At the r²SCAN level, CsAcAu2Hg2 [P-3m1] shows a net magnetic moment μ of 0.00 Bohr magnetons per atom. At the r²SCAN level, TlSbS2 [P-1] shows a net magnetic moment μ of 0.00 Bohr magnetons per atom. According to r²SCAN, La2YAu2 [P4/mbm] has a net magnetic moment μ of 0.00 Bohr magnetons per atom. According to r²SCAN, palmierite-type Ba3Nb2O8 [R-3m] has a net magnetic moment μ of 0.00 Bohr magnetons per atom. According to r2SCAN+rVV10, LiBeN [P4/nmm] has a net magnetic moment μ of 0.00 Bohr magnetons per atom. According to PBEsol, PtGaGe [Pnma] has a net magnetic moment μ of 0.00 Bohr magnetons per atom. At the r²SCAN level, Li2PdAu2 [R-3m] shows a net magnetic moment μ of 0.00 Bohr magnetons per atom. At the r²SCAN level, BiInO3 [R3c] shows a net magnetic moment μ of 0.00 Bohr magnetons per atom. At the r2SCAN+rVV10 level, Zn2Ga2Te3Cl4 [P1] shows a net magnetic moment μ of 0.00 Bohr magnetons per atom. At the r²SCAN level, Sr3HgTa2O9 [P-3m1] shows a net magnetic moment μ of 0.00 Bohr magnetons per atom. At the PBEsol level, BaAu2H2 [R3m] shows a net magnetic moment μ of 0.00 Bohr magnetons per atom. According to r²SCAN, Ca2MgTl3 [P-3m1] has a net magnetic moment μ of 0.00 Bohr magnetons per atom. At the r2SCAN+rVV10 level, BaSi2Se5 [Fd-3m] shows a net magnetic moment μ of 0.00 Bohr magnetons per atom. At the r²SCAN level, Li3RhAl2 [P-3m1] shows a net magnetic moment μ of 0.00 Bohr magnetons per atom. According to r²SCAN, NaSr2SbO [Cmcm] has a net magnetic moment μ of 0.00 Bohr magnetons per atom. According to r²SCAN, La2Ni2Te [P-6m2] has a net magnetic moment μ of 0.00 Bohr magnetons per atom. At the r²SCAN level, Th2Pb [Pnma] shows a net magnetic moment μ of 0.00 Bohr magnetons per atom. According to r2SCAN+rVV10, KSrSbO3 [R3m] has a net magnetic moment μ of 0.00 Bohr magnetons per atom. According to r²SCAN, Tc3IrSi4 [R3] has a net magnetic moment μ of 0.00 Bohr magnetons per atom. At the vdW-DF-cx level, K2InBr3 [I4/mmm] shows a net magnetic moment μ of 0.00 Bohr magnetons per atom. At the r²SCAN level, C11b NbSi2 shows a net magnetic moment μ of 0.00 Bohr magnetons per atom. At the PBE level, CaMg2Cd2 [P4/mbm] shows a net magnetic moment μ of 0.00 Bohr magnetons per atom. According to r2SCAN+rVV10, 1T-TiTe2 [P-3m1] has a net magnetic moment μ of 0.00 Bohr magnetons per atom. At the r²SCAN level, BaSnV2O8 [C2/m] shows a net magnetic moment μ of 0.00 Bohr magnetons per atom.